First-principles data

With GGA-PBEsol, we obtain for Zr₄GaPbC₂ in P6̄m2, No. 187 a ΔE_f of -0.79 eV/atom.

Calculations on Ag₂MnSnS₄ in I4̄, No. 82 with GGA-PBEsol yield a ΔE_f of -0.33 eV/atom.

With r²SCAN, we obtain for RbKMgSnTe₄ in P4₂22, No. 93 a ΔE_f of -0.85 eV/atom.

With DFT-LDA, we obtain for Ti3ZnIn2 in P4/mmm a ΔE_f of -0.23 eV/atom.

With r2SCAN+D3(BJ), we obtain for HfVSnS₆ in P3m1, No. 156 (ferromagnetic) (remark: doubtful: it includes the strain energy of another functional's geometry) a ΔE_f of -1.13 eV/atom.

With GGA-PBEsol, we obtain for ZrAuAl in Imma, No. 74 a ΔE_f of -0.61 eV/atom.

With DFT-LDA, we obtain for Re₄S₂Se₅Te in P3m1, No. 156 a ΔE_f of -0.11 eV/atom.

With rVV10, we obtain for Mo₅Cr in C2/m, No. 12 (remark: doubtful: it includes the strain energy of another functional's geometry) a ΔE_f of 0.06 eV/atom.

With HSE, we obtain for Sc2FeTl4Sn2 in I4/mmm (remark: doubtful: it relaxed to a cell whose proportions differ from the given one's by over 8%) a ΔE_f of -0.03 eV/atom.

With MACE-MPA-0 (machine-learned potential), we obtain for niobium nitride in Cmcm, No. 63 a ΔE_f of -1.00 eV/atom. Measurements on NbN (hexagonal) find a formation enthalpy of -55.9 kcal/mol (298 K).

Calculations on CdSnSTe in I4̄m2, No. 119 with r²SCAN yield a ΔE_f of -0.38 eV/atom.

Calculations on InScGe₂O₇ in C2/m, No. 12 (C2 configuration, 67% heteroatomic pairs) with HSE yield a ΔE_f of -2.24 eV/atom.

Calculations on PbRuO₃ in P2₁/m, No. 11 with rSCAN yield a ΔE_f of -1.16 eV/atom.

Calculations on Hf4Ru2NiGa in R-3m with r²SCAN yield a ΔE_f of -0.55 eV/atom.

Calculations on Ni₅ZnAl₂ in Cmmm, No. 65 with HSE (remark: doubtful: it includes the strain energy of another functional's geometry) yield a ΔE_f of -0.48 eV/atom.

With PET-OMat-S (machine-learned potential), we obtain for Sc₄RuAg₃ in P4/mmm, No. 123 a ΔE_f of -0.39 eV/atom.